* the transition state for diffusion of H into the Ru(0001) surface, the most weakly bound atom of an adsorbed layer of 10.5 H atoms/nm² (6 per cell), with the others left on the surface, between its most stable site on the surface and that up to 2.15 Å deep: rev-vdW-DF2 (remark: rough, as the saddle is mainly a motion of other atoms; the saddle leads to a state with another adatom moved) wavenumber ν̃ of the lower of two localised H modes across the path in a static lattice 1047 1/cm, ν⊥(H) (higher of two modes perpendicular to the path, fixed host) 1103 1/cm
* atomic H on the stepped Mo(321) surface, hydrogen overlayer of 10.8 atoms/nm² (6 per cell), most loosely bound atom at its most stable binding site, others left adsorbed: rev-vdW-DF2 frozen-host frequency of the lowest-lying of the three vibrational modes of the hydrogen atom 811 1/cm, middle of the three vibrational frequencies of H (host atoms fixed) 887 1/cm, largest of the three hydrogen vibration frequencies in the rigid-lattice approximation 1165 1/cm
* hydrogen interstitial in the subsurface region of Ir(111), 1.7 H/nm², most stable site at a depth of 2.15–4.3 Å: rev-vdW-DF2 frozen-host frequency of the lowest-lying of the three vibrational modes of the hydrogen atom 618 1/cm, middle of the three vibrational frequencies of H (host atoms fixed) 644 1/cm, largest of the three hydrogen vibration frequencies in the rigid-lattice approximation 653 1/cm
* atomic hydrogen occupying a subsurface interstice of aluminum/nickel-terminated NiAl(110), least strongly bound atom of the H adlayer (10.0 nm⁻², 7 per cell), lowest-energy site at a depth of up to 2.15 Å, other adatoms remaining on the surface: rev-vdW-DF2 frozen-host frequency of the lowest-lying of the three vibrational modes of the hydrogen atom 650 1/cm, middle of the three vibrational frequencies of H (host atoms fixed) 667 1/cm, largest of the three hydrogen vibration frequencies in the rigid-lattice approximation 1632 1/cm
* H in-diffusion saddle point for the Si termination of NiSi2(111), 2.0 H/nm², most stable subsurface site at depth ≤ 2.58 Å ↔ most stable site at depth 2.58–5.16 Å: rev-vdW-DF2 wavenumber ν̃ of the lower of two localised H modes across the path in a static lattice 568 1/cm, ν⊥(H) (higher of two modes perpendicular to the path, fixed host) 838 1/cm
* interstitial H in the subsurface of Si-terminated C54-TiSi2(111), axes a < b < c, the most weakly bound atom of an adsorbed layer of 10.3 H atoms/nm² (7 per cell), with the others left on the surface, most stable site up to 2.15 Å deep: rev-vdW-DF2 (remark: the clean surface is partly reconstructed; the layer reconstructs the surface, and other reconstructions may be lower) frozen-host frequency of the lowest-lying of the three vibrational modes of the hydrogen atom 593 1/cm, middle of the three vibrational frequencies of H (host atoms fixed) 956 1/cm, largest of the three hydrogen vibration frequencies in the rigid-lattice approximation 1615 1/cm
* hydrogen interstitial in the subsurface region of Pd(111), 1.7 H/nm², most stable site at a depth of 2.15–4.3 Å: rev-vdW-DF2 frozen-host frequency of the lowest-lying of the three vibrational modes of the hydrogen atom 348 1/cm, middle of the three vibrational frequencies of H (host atoms fixed) 361 1/cm, largest of the three hydrogen vibration frequencies in the rigid-lattice approximation 389 1/cm
* transition state for diffusion of H into the ferromagnetic Ni(111) surface, 2.1 H/nm², most stable subsurface site at depth ≤ 2.15 Å ↔ most stable site at depth 2.15–4.3 Å: rev-vdW-DF2 wavenumber ν̃ of the lower of two localised H modes across the path in a static lattice 1674 1/cm, ν⊥(H) (higher of two modes perpendicular to the path, fixed host) 1677 1/cm
* saddle-point configuration for an inward H hop at the W(110) surface, 9 H adatoms per cell (15.8 per nm²), the least tightly bound one between its lowest-energy adsorbed and absorbed (up to 2.15 Å deep) states, the rest staying on the surface: rev-vdW-DF2 (remark: rough, as the saddle is mainly a motion of other atoms; the saddle leads to a state with another adatom moved) wavenumber ν̃ of the lower of two localised H modes across the path in a static lattice 1194 1/cm, ν⊥(H) (higher of two modes perpendicular to the path, fixed host) 1699 1/cm
* subsurface hydrogen occupying an interstitial position in Si-terminated tetragonal WSi2(112), 1.2 H atoms/nm², lowest-energy site within 2.15 Å below the surface: rev-vdW-DF2 frozen-host frequency of the lowest-lying of the three vibrational modes of the hydrogen atom 498 1/cm, middle of the three vibrational frequencies of H (host atoms fixed) 1043 1/cm, largest of the three hydrogen vibration frequencies in the rigid-lattice approximation 1552 1/cm
* atomic hydrogen occupying a subsurface interstice of aluminum/iridium-terminated IrAl(110), 2.0 H/nm², most stable site at a depth of 2.15–4.3 Å: rev-vdW-DF2 frozen-host frequency of the lowest-lying of the three vibrational modes of the hydrogen atom 583 1/cm, middle of the three vibrational frequencies of H (host atoms fixed) 747 1/cm, largest of the three hydrogen vibration frequencies in the rigid-lattice approximation 1998 1/cm
* interstitial hydrogen just below the aluminum-terminated (100) surface of RuAl, H adlayer at 9.8 at./nm² (7 at./cell), most weakly held atom buried at its energetically preferred site 2.15–4.3 Å down, rest of the layer still on the surface: rev-vdW-DF2 frozen-host frequency of the lowest-lying of the three vibrational modes of the hydrogen atom 1019 1/cm, middle of the three vibrational frequencies of H (host atoms fixed) 1055 1/cm, largest of the three hydrogen vibration frequencies in the rigid-lattice approximation 1734 1/cm